DFT results

ZrS₂ (zirconium(IV) sulfide) [R-3m], Zr monovacancy (V_Zr), in the growth that favours it most by r²SCAN+rVV10 with HSE06 band edges (remark: further charges may be stable) => formation energy with Fermi level in mid gap 3.36 eV